* AlGa₃Se₄Te₂ (Cm): DFT-HSE06 formation enthalpy -0.6 eV atom⁻¹
* Mg₃Zn₂S₂SeTe₂ (Cm): DFT-PBEsol formation enthalpy -0.9 eV atom⁻¹
* Sn5S2Se3 (I4/mmm): DFT-PBEsol formation enthalpy -0.5 eV atom⁻¹
* WMo₂STe₂Se₃ (Cm): BEEF-vdW formation enthalpy -0.5 eV atom⁻¹
* Ag₃AsS₄ (silver thioarsenate) (Pmn2₁): rev-vdW-DF2 formation enthalpy -0.1 eV atom⁻¹
* W₄Se₅Te₃ (P3m1): optB86b-vdW formation enthalpy -0.3 eV atom⁻¹
* AlGa₂PBi₂ (I4̄m2): DFT-HSE06 (remark: doubtful: it includes the strain energy of another functional's geometry) formation enthalpy -0.1 eV atom⁻¹
* YNi₂Zn₄ (I4/mmm): DFT-PBEsol formation enthalpy -0.3 eV atom⁻¹
* Cu₂Te₂S (C2/m): DFT-r2SCAN formation enthalpy -0.1 eV atom⁻¹
* L10 NiPd (P4/mmm): MACE-MPA-0 (machine-learned potential) formation enthalpy 0.1 eV atom⁻¹
* Cs₄TlI₃Cl₂ (P1): optB88-vdW (remark: doubtful: it includes the strain energy of another functional's geometry) formation enthalpy -1.8 eV atom⁻¹
* SrPdNi (Imma): SCAN (remark: doubtful: it includes the strain energy of another functional's geometry) formation enthalpy -0.3 eV atom⁻¹
* Pb3Ge7 (R3m): DFT-PBEsol formation enthalpy 0.2 eV atom⁻¹
* Ag₂RuBr₆ (Fm3̄m): OFR2 (remark: not the ground state) formation enthalpy -0.3 eV atom⁻¹
* MgZn₄S₃Te₂ (R3m): DFT-r2SCAN formation enthalpy -0.8 eV atom⁻¹
* Sc₄P₃N (Pm3̄m): DFT-PBEsol formation enthalpy -1.4 eV atom⁻¹
* CsBrCl₂ (cesium dichlorobromide) (R3̄m): vdW-DF-cx formation enthalpy -1.5 eV atom⁻¹
* Ta₃Ru (P4/mmm): OFR2 (remark: doubtful: it includes the strain energy of another functional's geometry) formation enthalpy -0.3 eV atom⁻¹
* Ag2CdGeTe3Se (Cm): MS0 formation enthalpy -0.2 eV atom⁻¹
* TiZrPbSe₆ (R3): PET-OMat-S (machine-learned potential) (remark: doubtful: it includes the strain energy of another functional's geometry) formation enthalpy -0.8 eV atom⁻¹
* FeCoPt₂Ni₄ (C222): optB86b-vdW (remark: doubtful: it includes the strain energy of another functional's geometry) formation enthalpy -0.1 eV atom⁻¹
* Pd4Zn3Al (I4/mmm): DFT-HSE06 formation enthalpy -0.8 eV atom⁻¹
* Ta₂WMo (Fm3̄m): DFT-PBEsol formation enthalpy -0.1 eV atom⁻¹
* ilmenite-type CaPbO3 (R-3): DFT-r2SCAN formation enthalpy -2.0 eV atom⁻¹